According to HISS+SOC, MgBaOPo [P6_3mc] (ε_biax = +2% in the (0001) plane) has a computed band gap Eg of 2.15 eV.